Calculated properties

When a Ga atom (neighbours O at 1.80, 1.83 and 1.89 Å; nearest metal Ga at 2.74 Å; 1.8 Å from the defect) with the most spin in its sphere at an O vacancy holding one H (charge 0; as H on metal; the missing O was bonded to 3 Ga; nearest metals Ga at 1.6 Å, Ga at 1.8 Å, Ga at 2.0 Å, Ga at 3.5 Å and Ga at 3.5 Å) in non-crystalline Ga-Zn oxide of metal composition Ga:Zn = 5:1 is calculated with r2SCAN meta-GGA (remark: a learned potential made the glass; the structure isn't a minimum in HSE06; this form is never the stable one in HSE06), the N_s↑ − N_s↓ in the atom's PAW sphere is 0.077 electrons, the atomic p spin population (PAW sphere) is 0.106 electrons and the d spin density integrated over the atom's PAW sphere is 0.010 electrons.